Simulation summary

crystal & space group & method & volume [Å³ per atom] \\
\hline
MgGe$_{2}$O$_{5}$ & Cmcm & DFT (r2SCAN) & 10.6 \\
Pr$_{2}$O$_{2}$S & P$\bar{3}$m1 & DFT (r2SCAN) & 19.2 \\
Co3Ge2 & Pmma & DFT (r2SCAN) & 12.5 \\
Y2CuAu & P21/m & DFT (r2SCAN) & 22.7 \\
Cu2MgSiTe4 & I-42m, No. 121 & r²SCAN+rVV10 & 27.4 \\
Mn$_{2}$V$_{3}$O$_{8}$ & P4$_{3}$32 & r²SCAN+U & 11.7 \\
SnAs & Pm$\bar{3}$m & DFT (r2SCAN) & 22.6 \\
pyrite-type CdSe$_{2}$ & - & HSEsol & 23.9 \\